Relaxed structures from a DFT study of HCl adsorbed on Si-terminated MnP-type RhSi(011) (axes b < a < c) precovered with 8.8 Cl per nm²

They can include metastable forms and reference structures, such as a clean host or a free molecule. Learned potentials proposed many of the starting structures, and made any amorphous part.

A slab (Cl15HRh48Si48), relaxed in rev-vdW-DF2 with the first 48 atoms held:
112
Lattice="13.2151 0 0 -5.5688 11.9845 0 0 0 25" pbc="T T F"
Si 12.645 1.027 6
Si 5.431 1.414 6
Si 7.949 4.023 6
Si 0.735 4.41 6
Si 3.253 7.019 6
Si 9.255 7.406 6
Si -1.443 10.016 6
Si 4.559 10.403 6
Rh 10.353 0.718 6.726
Rh 1.421 2.201 6.726
Rh 5.657 3.714 6.726
Rh 9.94 5.197 6.726
Rh 0.961 6.71 6.726
Rh 5.244 8.194 6.726
Rh -3.735 9.707 6.726
Rh 0.548 11.19 6.726
Rh 3.475 0.243 6.992
Rh 7.711 1.756 6.992
Rh -1.221 3.239 6.992
Rh 3.015 4.752 6.992
Rh 7.298 6.235 6.992
Rh -1.681 7.748 6.992
Rh 2.602 9.231 6.992
Rh 6.838 10.744 6.992
Si 3.701 2.543 7.718
Si 9.702 2.93 7.718
Si -0.995 5.539 7.718
Si 5.006 5.926 7.718
Si 7.524 8.535 7.718
Si 0.31 8.922 7.718
Si 2.828 11.531 7.718
Si -4.386 11.918 7.718
Si 0.161 2.173 8.795
Si 6.162 2.559 8.795
Si 8.68 5.169 8.795
Si 1.466 5.556 8.795
Si 3.984 8.165 8.795
Si -3.23 8.552 8.795
Si -0.712 11.161 8.795
Si 5.289 11.548 8.795
Rh 6.848 0.35 9.521
Rh 11.084 1.863 9.521
Rh 2.152 3.346 9.521
Rh 6.388 4.859 9.521
Rh -2.544 6.343 9.521
Rh 1.692 7.856 9.521
Rh 5.975 9.339 9.521
Rh -3.004 10.852 9.521
Rh 8.071 7.406 9.749
Rh 7.583 11.941 9.745
Rh 4.238 1.409 9.789
Rh 8.444 2.938 9.798
Rh -0.464 4.402 9.793
Rh 3.753 5.933 9.793
Rh -0.948 8.93 9.783
Rh 3.354 10.382 9.753
Si 9.087 0.726 10.516
Si 1.959 1.068 10.5
Si 4.419 3.727 10.519
Si -0.302 6.721 10.507
Si 5.798 7.072 10.492
Si 8.23 9.719 10.475
Si 1.083 10.066 10.494
Si 10.463 4.06 10.561
Si 5.659 0.426 11.6
Si 11.639 0.762 11.641
Si 0.971 3.394 11.595
Si 9.437 6.358 11.63
Si 2.236 6.785 11.588
Si 4.802 9.432 11.64
Si -2.469 9.781 11.601
Si 6.982 3.87 11.652
Rh 6.824 10.545 12.19
Rh 3.359 0.09 12.282
Rh 7.63 1.599 12.34
Rh -1.317 3.076 12.312
Rh 2.938 4.574 12.312
Rh 7.111 6.188 12.259
Rh -1.769 7.555 12.281
Rh 2.47 9.099 12.255
Rh 4.473 7.15 12.435
Rh 4.109 11.606 12.444
Rh 0.712 1.131 12.475
Rh 5.019 2.632 12.484
Rh 0.321 5.608 12.476
Rh 8.831 8.6 12.474
Rh -0.187 10.131 12.462
Rh 9.252 4.142 12.578
Si 9.883 1.885 13.322
Si 2.786 2.241 13.325
Si 5.166 5.013 13.302
Si 0.41 7.958 13.326
Si 6.556 8.346 13.311
Si 1.875 11.226 13.289
Si -1.895 5.228 13.359
Si -4.323 10.932 13.353
Cl 3.342 8.14 14.346
Cl -0.39 2.143 14.387
Cl 1.714 4.993 14.391
Cl -3.071 7.862 14.378
Cl -1.357 11.099 14.373
Cl 6.391 1.995 14.467
H 7.446 3.586 14.935
Cl 8.328 4.613 14.961
Cl 1.989 11.099 15.347
Cl 9.88 1.64 15.38
Cl 2.866 2.149 15.387
Cl 5.085 5.036 15.377
Cl -1.729 5.13 15.423
Cl 0.302 7.98 15.386
Cl 6.477 8.41 15.373
Cl -4.407 10.964 15.412

A slab (Cl15HRh48Si48), relaxed in rev-vdW-DF2 with the first 48 atoms held:
112
Lattice="13.2151 0 0 -5.5688 11.9845 0 0 0 25" pbc="T T F"
Si 12.645 1.027 6
Si 5.431 1.414 6
Si 7.949 4.023 6
Si 0.735 4.41 6
Si 3.253 7.019 6
Si 9.255 7.406 6
Si -1.443 10.016 6
Si 4.559 10.403 6
Rh 10.353 0.718 6.726
Rh 1.421 2.201 6.726
Rh 5.657 3.714 6.726
Rh 9.94 5.197 6.726
Rh 0.961 6.71 6.726
Rh 5.244 8.194 6.726
Rh -3.735 9.707 6.726
Rh 0.548 11.19 6.726
Rh 3.475 0.243 6.992
Rh 7.711 1.756 6.992
Rh -1.221 3.239 6.992
Rh 3.015 4.752 6.992
Rh 7.298 6.235 6.992
Rh -1.681 7.748 6.992
Rh 2.602 9.231 6.992
Rh 6.838 10.744 6.992
Si 3.701 2.543 7.718
Si 9.702 2.93 7.718
Si -0.995 5.539 7.718
Si 5.006 5.926 7.718
Si 7.524 8.535 7.718
Si 0.31 8.922 7.718
Si 2.828 11.531 7.718
Si -4.386 11.918 7.718
Si 0.161 2.173 8.795
Si 6.162 2.559 8.795
Si 8.68 5.169 8.795
Si 1.466 5.556 8.795
Si 3.984 8.165 8.795
Si -3.23 8.552 8.795
Si -0.712 11.161 8.795
Si 5.289 11.548 8.795
Rh 6.848 0.35 9.521
Rh 11.084 1.863 9.521
Rh 2.152 3.346 9.521
Rh 6.388 4.859 9.521
Rh -2.544 6.343 9.521
Rh 1.692 7.856 9.521
Rh 5.975 9.339 9.521
Rh -3.004 10.852 9.521
Rh 3.364 10.389 9.721
Rh 7.578 11.943 9.737
Rh 4.235 1.412 9.787
Rh 8.45 2.938 9.8
Rh -0.456 4.403 9.784
Rh 3.746 5.932 9.795
Rh 8.054 7.394 9.804
Rh -0.945 8.928 9.79
Si 9.103 0.711 10.506
Si 1.953 1.073 10.502
Si 4.396 3.733 10.528
Si 10.483 4.063 10.511
Si -0.282 6.718 10.518
Si 8.22 9.726 10.47
Si 1.093 10.064 10.471
Si 5.765 7.075 10.559
Si 5.645 0.414 11.584
Si 11.629 0.765 11.647
Si 0.976 3.405 11.602
Si 6.948 3.826 11.609
Si 9.476 6.392 11.601
Si 2.275 6.82 11.635
Si -2.465 9.785 11.594
Si 4.779 9.407 11.687
Rh 2.428 9.147 12.191
Rh 6.822 10.55 12.184
Rh 3.345 0.086 12.285
Rh 7.619 1.583 12.301
Rh -1.331 3.092 12.278
Rh 2.946 4.576 12.341
Rh -1.757 7.57 12.303
Rh 7.19 6.108 12.363
Rh 0.7 1.143 12.469
Rh 5.011 2.612 12.484
Rh 9.226 4.135 12.494
Rh 0.323 5.614 12.482
Rh 4.52 7.134 12.538
Rh 8.839 8.603 12.466
Rh -0.186 10.151 12.459
Rh 4.112 11.612 12.455
Si 9.837 1.923 13.323
Si 2.782 2.222 13.332
Si 5.172 4.936 13.348
Si -1.915 5.236 13.328
Si 0.455 7.984 13.296
Si 6.568 8.361 13.311
Si -4.328 10.947 13.343
Si 1.881 11.217 13.298
Cl 6.391 1.895 14.385
Cl -0.453 2.136 14.374
Cl 8.115 5.156 14.421
Cl -3.013 7.984 14.381
Cl -1.349 11.101 14.373
Cl 1.686 4.981 14.474
H 2.694 6.57 14.867
Cl 3.536 7.641 14.879
Cl 2.129 11.034 15.343
Cl 9.762 1.858 15.386
Cl 2.822 2.125 15.394
Cl 5.116 4.82 15.417
Cl -1.841 5.14 15.39
Cl 0.336 7.997 15.37
Cl 6.532 8.49 15.376
Cl -4.405 10.995 15.402

A slab (Cl15HRh48Si48), relaxed in rev-vdW-DF2 with the first 48 atoms held:
112
Lattice="13.2151 0 0 -5.5688 11.9845 0 0 0 25" pbc="T T F"
Si 12.645 1.027 6
Si 5.431 1.414 6
Si 7.949 4.023 6
Si 0.735 4.41 6
Si 3.253 7.019 6
Si 9.255 7.406 6
Si -1.443 10.016 6
Si 4.559 10.403 6
Rh 10.353 0.718 6.726
Rh 1.421 2.201 6.726
Rh 5.657 3.714 6.726
Rh 9.94 5.197 6.726
Rh 0.961 6.71 6.726
Rh 5.244 8.194 6.726
Rh -3.735 9.707 6.726
Rh 0.548 11.19 6.726
Rh 3.475 0.243 6.992
Rh 7.711 1.756 6.992
Rh -1.221 3.239 6.992
Rh 3.015 4.752 6.992
Rh 7.298 6.235 6.992
Rh -1.681 7.748 6.992
Rh 2.602 9.231 6.992
Rh 6.838 10.744 6.992
Si 3.701 2.543 7.718
Si 9.702 2.93 7.718
Si -0.995 5.539 7.718
Si 5.006 5.926 7.718
Si 7.524 8.535 7.718
Si 0.31 8.922 7.718
Si 2.828 11.531 7.718
Si -4.386 11.918 7.718
Si 0.161 2.173 8.795
Si 6.162 2.559 8.795
Si 8.68 5.169 8.795
Si 1.466 5.556 8.795
Si 3.984 8.165 8.795
Si -3.23 8.552 8.795
Si -0.712 11.161 8.795
Si 5.289 11.548 8.795
Rh 6.848 0.35 9.521
Rh 11.084 1.863 9.521
Rh 2.152 3.346 9.521
Rh 6.388 4.859 9.521
Rh -2.544 6.343 9.521
Rh 1.692 7.856 9.521
Rh 5.975 9.339 9.521
Rh -3.004 10.852 9.521
Rh 4.248 1.416 9.733
Rh -0.95 8.93 9.712
Rh 8.447 2.935 9.785
Rh -0.458 4.4 9.79
Rh 3.752 5.931 9.789
Rh 8.048 7.383 9.756
Rh 3.363 10.397 9.797
Rh 7.57 11.924 9.804
Si 9.099 0.728 10.523
Si 1.964 1.07 10.483
Si 4.403 3.717 10.51
Si 10.48 4.077 10.512
Si -0.284 6.728 10.465
Si 5.78 7.068 10.507
Si 8.234 9.711 10.516
Si 1.072 10.051 10.508
Si 5.626 0.382 11.643
Si 11.639 0.821 11.617
Si 0.953 3.384 11.605
Si 6.929 3.79 11.592
Si 9.495 6.437 11.646
Si 2.252 6.79 11.596
Si 4.8 9.42 11.609
Si -2.423 9.796 11.694
Rh 3.313 0.15 12.183
Rh -1.688 7.568 12.162
Rh 7.618 1.578 12.29
Rh -1.354 3.115 12.323
Rh 2.925 4.568 12.294
Rh 7.177 6.096 12.265
Rh 2.494 9.07 12.306
Rh 8.816 8.609 12.438
Rh 6.772 10.59 12.356
Rh 0.7 1.15 12.501
Rh 5.002 2.622 12.488
Rh 9.188 4.137 12.452
Rh 0.316 5.609 12.47
Rh 4.533 7.143 12.49
Rh -0.147 10.122 12.456
Rh 4.13 11.621 12.508
Si 9.81 1.984 13.343
Si 5.113 4.957 13.346
Si -1.959 5.353 13.296
Si 0.393 7.93 13.311
Si 6.595 8.247 13.305
Si -4.115 10.922 13.288
Si 1.863 11.224 13.337
Si 2.794 2.182 13.363
Cl 6.371 1.951 14.385
Cl -0.452 2.156 14.402
Cl 1.67 4.948 14.381
Cl 8.026 5.115 14.356
Cl 3.332 8.103 14.393
Cl 5.52 10.965 14.434
Cl -3.801 10.66 15.311
Cl 9.702 2.011 15.404
Cl 2.848 2.081 15.419
Cl 4.997 4.973 15.405
Cl -2.047 5.434 15.353
Cl 0.179 8.082 15.356
Cl 6.786 8.142 15.359
Cl 1.865 11.123 15.399
H 12.059 0.13 16.448
Cl 12.515 0.426 17.627

A slab (Cl15HRh48Si48), relaxed in rev-vdW-DF2 with the first 48 atoms held:
112
Lattice="13.2151 0 0 -5.5688 11.9845 0 0 0 25" pbc="T T F"
Si 12.645 1.027 6
Si 5.431 1.414 6
Si 7.949 4.023 6
Si 0.735 4.41 6
Si 3.253 7.019 6
Si 9.255 7.406 6
Si -1.443 10.016 6
Si 4.559 10.403 6
Rh 10.353 0.718 6.726
Rh 1.421 2.201 6.726
Rh 5.657 3.714 6.726
Rh 9.94 5.197 6.726
Rh 0.961 6.71 6.726
Rh 5.244 8.194 6.726
Rh -3.735 9.707 6.726
Rh 0.548 11.19 6.726
Rh 3.475 0.243 6.992
Rh 7.711 1.756 6.992
Rh -1.221 3.239 6.992
Rh 3.015 4.752 6.992
Rh 7.298 6.235 6.992
Rh -1.681 7.748 6.992
Rh 2.602 9.231 6.992
Rh 6.838 10.744 6.992
Si 3.701 2.543 7.718
Si 9.702 2.93 7.718
Si -0.995 5.539 7.718
Si 5.006 5.926 7.718
Si 7.524 8.535 7.718
Si 0.31 8.922 7.718
Si 2.828 11.531 7.718
Si -4.386 11.918 7.718
Si 0.161 2.173 8.795
Si 6.162 2.559 8.795
Si 8.68 5.169 8.795
Si 1.466 5.556 8.795
Si 3.984 8.165 8.795
Si -3.23 8.552 8.795
Si -0.712 11.161 8.795
Si 5.289 11.548 8.795
Rh 6.848 0.35 9.521
Rh 11.084 1.863 9.521
Rh 2.152 3.346 9.521
Rh 6.388 4.859 9.521
Rh -2.544 6.343 9.521
Rh 1.692 7.856 9.521
Rh 5.975 9.339 9.521
Rh -3.004 10.852 9.521
Rh 3.746 5.934 9.713
Rh 3.376 10.405 9.734
Rh 4.238 1.404 9.791
Rh 8.448 2.935 9.788
Rh -0.472 4.386 9.755
Rh 8.058 7.402 9.798
Rh -0.949 8.928 9.802
Rh 7.574 11.924 9.785
Si 9.1 0.721 10.509
Si 1.961 1.081 10.512
Si 4.411 3.733 10.465
Si 10.476 4.071 10.509
Si -0.284 6.714 10.513
Si 5.767 7.054 10.508
Si 8.225 9.717 10.522
Si 1.092 10.058 10.481
Si 5.649 0.387 11.604
Si 11.626 0.796 11.594
Si 0.972 3.442 11.646
Si 6.947 3.794 11.595
Si 9.492 6.421 11.608
Si 4.753 9.369 11.645
Si -2.452 9.808 11.614
Si 2.27 6.798 11.697
Rh 3.005 4.568 12.165
Rh 2.439 9.137 12.181
Rh 3.342 0.117 12.322
Rh 7.622 1.571 12.293
Rh -1.343 3.102 12.271
Rh 7.186 6.072 12.308
Rh -1.751 7.593 12.348
Rh 6.746 10.567 12.29
Rh 0.294 5.614 12.44
Rh 0.671 1.141 12.454
Rh 5.013 2.612 12.467
Rh 9.226 4.147 12.49
Rh 4.546 7.124 12.455
Rh 8.825 8.62 12.507
Rh -0.175 10.138 12.496
Rh 4.129 11.607 12.485
Si 9.81 1.962 13.342
Si 2.739 2.354 13.284
Si 5.085 4.933 13.313
Si -1.932 5.257 13.307
Si 0.574 7.93 13.287
Si 6.558 8.227 13.336
Si -4.278 10.969 13.345
Si 1.92 11.169 13.358
Cl 6.366 1.952 14.381
Cl -0.469 2.14 14.365
Cl 8.024 5.105 14.395
Cl -2.989 7.983 14.419
Cl 5.502 10.949 14.384
Cl -1.329 11.129 14.4
Cl 0.876 7.677 15.31
Cl 9.706 1.976 15.402
Cl 2.693 2.373 15.362
Cl 4.865 5.079 15.36
Cl -1.734 5.152 15.357
Cl 6.543 8.127 15.398
Cl -4.389 10.993 15.405
Cl 1.981 11.073 15.415
H 1.645 4.221 16.66
Cl 1.302 4.897 17.711

A slab (Cl15HRh48Si48), relaxed in rev-vdW-DF2 with the first 48 atoms held:
112
Lattice="13.2151 0 0 -5.5688 11.9845 0 0 0 25" pbc="T T F"
Si 12.645 1.027 6
Si 5.431 1.414 6
Si 7.949 4.023 6
Si 0.735 4.41 6
Si 3.253 7.019 6
Si 9.255 7.406 6
Si -1.443 10.016 6
Si 4.559 10.403 6
Rh 10.353 0.718 6.726
Rh 1.421 2.201 6.726
Rh 5.657 3.714 6.726
Rh 9.94 5.197 6.726
Rh 0.961 6.71 6.726
Rh 5.244 8.194 6.726
Rh -3.735 9.707 6.726
Rh 0.548 11.19 6.726
Rh 3.475 0.243 6.992
Rh 7.711 1.756 6.992
Rh -1.221 3.239 6.992
Rh 3.015 4.752 6.992
Rh 7.298 6.235 6.992
Rh -1.681 7.748 6.992
Rh 2.602 9.231 6.992
Rh 6.838 10.744 6.992
Si 3.701 2.543 7.718
Si 9.702 2.93 7.718
Si -0.995 5.539 7.718
Si 5.006 5.926 7.718
Si 7.524 8.535 7.718
Si 0.31 8.922 7.718
Si 2.828 11.531 7.718
Si -4.386 11.918 7.718
Si 0.161 2.173 8.795
Si 6.162 2.559 8.795
Si 8.68 5.169 8.795
Si 1.466 5.556 8.795
Si 3.984 8.165 8.795
Si -3.23 8.552 8.795
Si -0.712 11.161 8.795
Si 5.289 11.548 8.795
Rh 6.848 0.35 9.521
Rh 11.084 1.863 9.521
Rh 2.152 3.346 9.521
Rh 6.388 4.859 9.521
Rh -2.544 6.343 9.521
Rh 1.692 7.856 9.521
Rh 5.975 9.339 9.521
Rh -3.004 10.852 9.521
Rh 4.246 1.416 9.748
Rh -0.451 4.408 9.737
Rh 8.449 2.934 9.782
Rh 3.755 5.931 9.786
Rh 8.058 7.397 9.782
Rh -0.951 8.91 9.758
Rh 3.365 10.393 9.797
Rh 7.573 11.925 9.799
Si 9.118 0.727 10.512
Si 1.955 1.066 10.53
Si 4.408 3.716 10.499
Si 10.487 4.066 10.477
Si -0.276 6.705 10.496
Si 5.787 7.06 10.515
Si 8.242 9.724 10.516
Si 1.082 10.043 10.511
Si 5.644 0.381 11.647
Si 0.924 3.359 11.62
Si 6.948 3.797 11.589
Si 9.471 6.38 11.584
Si 2.257 6.782 11.595
Si 4.814 9.396 11.608
Si -2.408 9.825 11.643
Si 11.673 0.823 11.652
Rh 3.337 0.145 12.222
Rh -1.406 3.137 12.2
Rh -1.745 7.571 12.241
Rh 7.65 1.583 12.284
Rh 2.938 4.561 12.277
Rh 7.171 6.077 12.301
Rh 2.499 9.06 12.31
Rh 6.801 10.576 12.337
Rh 5.026 2.614 12.473
Rh 9.221 4.161 12.476
Rh 0.307 5.588 12.48
Rh 4.542 7.142 12.491
Rh 8.841 8.566 12.451
Rh -0.133 10.117 12.462
Rh 4.138 11.568 12.475
Rh 0.723 1.159 12.562
Si 9.879 1.968 13.294
Si 2.823 2.212 13.314
Si 5.125 4.953 13.337
Si 0.448 7.914 13.292
Si 6.625 8.238 13.344
Si -4.113 10.922 13.306
Si 1.884 11.223 13.325
Si -1.903 5.189 13.358
Cl -2.998 7.839 14.334
Cl 6.418 1.969 14.377
Cl 1.671 4.86 14.38
Cl 8.049 5.088 14.387
Cl 3.349 8.088 14.396
Cl 5.517 10.944 14.4
Cl -0.178 1.651 14.997
Cl 0.25 8.02 15.347
Cl 9.823 1.934 15.363
Cl 3.028 2.104 15.429
Cl 5.005 4.97 15.399
Cl -1.806 5.064 15.417
Cl 6.701 8.143 15.406
Cl -3.893 10.796 15.363
Cl 1.867 11.124 15.389
H 1.065 1.854 15.452

A slab (Cl14Rh48Si48), relaxed in rev-vdW-DF2 with the first 48 atoms held:
110
Lattice="13.2151 0 0 -5.5688 11.9845 0 0 0 25" pbc="T T F"
Si 12.645 1.027 6
Si 5.431 1.414 6
Si 7.949 4.023 6
Si 0.735 4.41 6
Si 3.253 7.019 6
Si 9.255 7.406 6
Si -1.443 10.016 6
Si 4.559 10.403 6
Rh 10.353 0.718 6.726
Rh 1.421 2.201 6.726
Rh 5.657 3.714 6.726
Rh 9.94 5.197 6.726
Rh 0.961 6.71 6.726
Rh 5.244 8.194 6.726
Rh -3.735 9.707 6.726
Rh 0.548 11.19 6.726
Rh 3.475 0.243 6.992
Rh 7.711 1.756 6.992
Rh -1.221 3.239 6.992
Rh 3.015 4.752 6.992
Rh 7.298 6.235 6.992
Rh -1.681 7.748 6.992
Rh 2.602 9.231 6.992
Rh 6.838 10.744 6.992
Si 3.701 2.543 7.718
Si 9.702 2.93 7.718
Si -0.995 5.539 7.718
Si 5.006 5.926 7.718
Si 7.524 8.535 7.718
Si 0.31 8.922 7.718
Si 2.828 11.531 7.718
Si -4.386 11.918 7.718
Si 0.161 2.173 8.795
Si 6.162 2.559 8.795
Si 8.68 5.169 8.795
Si 1.466 5.556 8.795
Si 3.984 8.165 8.795
Si -3.23 8.552 8.795
Si -0.712 11.161 8.795
Si 5.289 11.548 8.795
Rh 6.848 0.35 9.521
Rh 11.084 1.863 9.521
Rh 2.152 3.346 9.521
Rh 6.388 4.859 9.521
Rh -2.544 6.343 9.521
Rh 1.692 7.856 9.521
Rh 5.975 9.339 9.521
Rh -3.004 10.852 9.521
Rh 8.074 7.408 9.746
Rh 7.581 11.941 9.742
Rh 4.233 1.41 9.792
Rh 8.437 2.923 9.76
Rh -0.458 4.406 9.791
Rh 3.749 5.934 9.796
Rh -0.947 8.929 9.782
Rh 3.354 10.38 9.755
Si 9.099 0.72 10.499
Si 1.954 1.07 10.512
Si 4.415 3.736 10.519
Si 10.471 4.054 10.514
Si -0.298 6.72 10.519
Si 5.798 7.071 10.492
Si 8.228 9.721 10.475
Si 1.084 10.061 10.5
Si 5.639 0.413 11.592
Si 11.646 0.765 11.64
Si 0.982 3.407 11.609
Si 2.235 6.78 11.598
Si 4.805 9.428 11.647
Si -2.466 9.787 11.598
Si 6.972 3.877 11.659
Si 9.439 6.373 11.654
Rh 7.127 6.19 12.248
Rh 6.824 10.552 12.193
Rh 3.35 0.082 12.298
Rh 7.629 1.605 12.272
Rh -1.324 3.078 12.294
Rh 2.95 4.58 12.338
Rh -1.77 7.568 12.285
Rh 2.474 9.098 12.259
Rh 4.482 7.14 12.446
Rh 4.113 11.617 12.446
Rh 0.716 1.146 12.488
Rh 5.009 2.605 12.463
Rh 9.246 4.123 12.465
Rh 0.31 5.613 12.502
Rh 8.832 8.613 12.475
Rh -0.178 10.137 12.479
Si 9.852 1.905 13.297
Si 2.791 2.245 13.344
Si 5.234 4.997 13.307
Si -1.956 5.223 13.331
Si 0.409 7.955 13.342
Si 6.562 8.332 13.31
Si 1.878 11.238 13.292
Si -4.321 10.943 13.358
Cl 3.336 8.119 14.349
Cl 6.4 1.969 14.362
Cl -0.475 2.112 14.386
Cl 1.705 4.982 14.414
Cl -3.041 7.944 14.377
Cl -1.355 11.097 14.387
Cl 2.055 11.117 15.346
Cl 9.691 1.956 15.357
Cl 2.868 2.159 15.405
Cl 5.375 4.987 15.367
Cl -1.993 5.117 15.394
Cl 0.294 7.966 15.402
Cl 6.465 8.442 15.368
Cl -4.419 10.985 15.416
